Computed values

r2SCAN run on Cu2MnCr3Se8 [R-3m] finished: mean atoms-in-molecules (AIM) basin volume for Cu = 14.9 Å3, mean atoms-in-molecules (AIM) basin volume for Mn = 10.7 Å3, mean atoms-in-molecules (AIM) basin volume for Cr = 10.5 Å3, mean atoms-in-molecules (AIM) basin volume for Se = 26.0 Å3
r2SCAN run on C1 Ge2 V4 [Pbam, orthorhombic] finished: reflectance at a wavelength of 450 nm = 50 %, reflectance at a wavelength of 550 nm = 55 %, reflectance at a wavelength of 633 nm = 57 %, reflectance at a wavelength of 650 nm = 57 %
HSE06 run on Cl4 Cs1 Cu1 Na2 [Cmcm, orthorhombic] finished: theoretical Eg = 4.29 eV
r2SCAN run on Sc5Hf5Si6 [Amm2] finished: 3d-projected electron count per Sc site in the occupied bands = 1.8, scandium 3d band centre (filled states only, Fermi level at zero) = -1.45 eV, 5d-projected electron count per Hf site in the occupied bands = 3.2, hafnium 5d band centre (filled states only, Fermi level at zero) = -2.15 eV, 3p-projected electron count per Si site in the occupied bands = 3.2, silicon 3p band centre (filled states only, Fermi level at zero) = -2.70 eV